Simulation summary

According to r²SCAN, the (112) surface of tetragonal YAuAl3 [I4mm, No. 107] (terminated by Au over YAl2) has a work function of 4.11 eV.